[PBEsol] Li2 Na2 O1 S3 Zr1 (space group Cm): calculated bandgap energy = 1.85 eV
[WC] Au1 O1(110) (space group I41/a), 7.2 Å thin film: calculated bandgap energy = 0.00 eV
[PBEsol] Al3 U1(111) (space group Pm-3m), 4.9 Å thin film (remark: not the ground state): mean nearest-neighbor separation = 2.743 angstrom, slab thickness between the outermost nuclei = 2.642 angstrom, minimum interatomic distance = 2.709 angstrom
[PBEsol] NpOS (space group P4/nmm): max. atomic spin moment ms = 2.657 μ_B
[optB86b-vdW] Ge1 O4 Sn1(100) (space group Pmmm), 7.6 Å thin film: CBM depth below vacuum = 6.16 eV
[LDA] GeRhTe3 (space group R-3) (remark: doubtful: it includes the strain energy of another functional's geometry): heat of formation = -0.25 eV/atom
[r2SCAN] Mg2YPd3 (space group P4/mmm): lattice parameter a = 3.294 angstrom, cell length c = 9.784 angstrom
[r2SCAN] Al1 Co3(11-20) (space group P-6m2), 3.8 Å thin film: net magnetization = 1.33 μB per atom
[HSE06] Au1 Pd1 Sb2 Sn6(100) (space group C2), 17.4 Å thin film: calculated bandgap energy = 0.00 eV
[PBEsol] K1 O3 Ta1 (space group C2/m), neutral vacancy on the K sublattice (V_K), 30-atom host supercell, chemical potentials taken from the elemental phases: energy of formation = 4.28 eV
[r²SCAN+rVV10] O5 Ru1 W1 (space group Amm2), P dopant on an O site (P_O) (next to 2 Ru and 1 W), site fraction 1/20: substitutional energy = 4.17 eV
[r2SCAN] wurtzite-stannite Ag2ZnGeS4(110), 10.2 Å thin film: surface energy σ = 0.25 J m⁻²